DFT results

Calculations on ordered In0.25Al0.75Sb [Amm2] (+2% [001] uniaxial strain, lateral dimensions fixed) with DFT-PBE yield an electron effective mass of 0.04 m_e.
Calculations on MnCr2O4 [F-43m] (+1% biaxial strain in the (001) plane) with SevenNet-0 (machine-learned potential) yield a ΔE vs. the undeformed cell of 0.702 meV atom⁻¹ and a half-trace of the in-plane stress tensor (compression negative) of 0.989 GPa.
With DFT-PBEsol, we obtain for the barium hafnium titanium oxide Ba3HfTi2O9 [Pmm2] (uniaxially strained by -1.6% along [010]) an electron effective mass of 0.74 m_e.
Calculations on the sodium phosphide NaP [P4/mmm] with DFT-PBE (remark: doubtful) yield a Fermi velocity averaged over the Fermi surface of 11.12 10⁵ m/s.
Calculations on the manganese arsenide Mn2As [P4/nmm] (ferromagnetic configuration) with DFT (LDA) yield a magnetization M of 1.7 μ_B/atom.
With WC, we obtain for the yttrium boride YB6 [Pm-3m] a formation enthalpy of -0.4 eV/atom.
With PBE+U, we obtain for Li2FeV3O8 [Cmc21] a formation enthalpy of -2.4 eV/atom.
Calculations on In3Al3P4As2 [Cm] ((010)-plane biaxial strain: +0.8%) with HSE06@PBE yield a theoretical smallest valence-to-conduction band gap at the same k-point of 2.056 eV.
Calculations on the gold scandium chloride AuScCl4 [C2/m] with RPBE (remark: doubtful: it includes the strain energy of another functional's geometry) yield a formation enthalpy of -1.3 eV/atom.
With LAK, we obtain for a nanosheet of lead tin oxide PbSnO2 (remark: doubtful) an E_vac − E_VBM of 6.0 eV.
With DFT-r2SCAN, we obtain for ordered Ge0.5Si0.5C [P3m1] a volume of 11 Å^3/atom.
With DFT-PBE, we obtain for ordered Pt2Ge1.5Si1.5 [P-6m2] a volume of 17 Å^3/atom.
With DFT-PBE, we obtain for BaCo6As4 [P-6m2] a volume of 14 Å^3/atom.
Calculations on InBP2 [P-4m2] with DFT-PBEsol yield an average DOS within approximately ±0.2 eV of the Fermi level of 0.083 states/eV per atom.
With RPBE+D3, we obtain for antifluorite Li2Se a softest optical mode frequency at q = 0 (negative if unstable) of 286.8 cm⁻¹, a relative permittivity εr (electronic contribution, averaged over directions) of 4.317, a polarization-averaged long-wavelength refractive index of 2.078 and an optical birefringence (extraordinary minus ordinary) of 0.000.
Calculations on Al3P2As [P3m1] (under +3.38% shear between [11-20] and [1-100]) with HSE06@PBE yield a theoretical bandgap of 1.8 eV.